First-principles data

Calculations on a Pt_C center in zinc-blende silicon carbide (charge q = 0, n_def = 1×10²⁰ cm⁻³) with HSE06 (partly with r2SCAN force constants) + T-matrix and Boltzmann transport (remark: the same calculation in r2SCAN missed its lab check; from a small supercell, whose images affect the defect strongly) yield a thermal conductivity (lattice part, 200 K) of 173 W m-1 K-1, a thermal conductivity (lattice part, 400 K) of 130 W m-1 K-1 and a thermal conductivity (lattice part, 600 K) of 103 W m-1 K-1.

With PBEsol (partly with r2SCAN force constants) + T-matrix and Boltzmann transport, we obtain for an O_C center in C (carbon) [No. 227] (charge state -1, 1 unpaired electron, free-carrier scattering neglected, defect concentration 1 × 10²⁰ cm⁻³) (remark: the same calculation in r2SCAN missed its lab check on dopants that give free carriers; leaves out scattering by the defect's spin or reorientation; rough, as its spin state depends on the k-points) a thermal conductivity (lattice part, 200 K) of 1310 W m-1 K-1, a thermal conductivity (lattice part, 400 K) of 522 W m-1 K-1 and a thermal conductivity (lattice part, 600 K) of 428 W m-1 K-1.